Simulation summary

* Cu2CdHfSe2Te2 (Fmm2, #42), -0.5% biaxial strain in the (001) plane: r²SCAN lowest ω_opt(Γ) (< 0 if imaginary) 40.79 cm⁻¹
* Y3Au2In (P4/mmm, #123), -1% biaxial strain in the (100) plane: r²SCAN lowest ω_opt(Γ) (< 0 if imaginary) 43.57 cm⁻¹
* ordered Hf0.5Ti0.5N (I4_1/amd, #141): SevenNet-0 (machine-learned potential) lowest ω_opt(Γ) (< 0 if imaginary) 98.39 cm⁻¹
* ordered Pd2In0.5Ga0.5Al2 (C2/m, #12), at 3 GPa: r²SCAN lowest ω_opt(Γ) (< 0 if imaginary) 60.22 cm⁻¹
* Ga5N2As3 (R3m, #160): GGA-PBEsol lowest ω_opt(Γ) (< 0 if imaginary) 44.65 cm⁻¹
* ordered Sn0.5Ge0.2Si0.3 (Imm2, #44): MACE-MPA-0 (machine-learned potential) lowest ω_opt(Γ) (< 0 if imaginary) 27.24 cm⁻¹
* NbNi (Pmma, #51): GGA-PBEsol lowest ω_opt(Γ) (< 0 if imaginary) 36.12 cm⁻¹
* Zn2GeO4 (Imma), on the lattice of Zn2ZrO4: HSE lowest ω_opt(Γ) (< 0 if imaginary) -51.58 cm⁻¹
* hexabromodisilane (SiBr3) (R-3, #148): rVV10 lowest ω_opt(Γ) (< 0 if imaginary) 29.51 cm⁻¹
* TiWSi2 (Pmn21): SevenNet-0 (machine-learned potential) lowest ω_opt(Γ) (< 0 if imaginary) 64.70 cm⁻¹
* Al3PAs2 (P3m1), on the lattice of Al3PSb2: SevenNet-l3i5 (machine-learned potential) lowest ω_opt(Γ) (< 0 if imaginary) 47.49 cm⁻¹
* monoclinic indium niobate, +4.5% shear strain between [100] and [010]: r²SCAN lowest ω_opt(Γ) (< 0 if imaginary) 115.0 cm⁻¹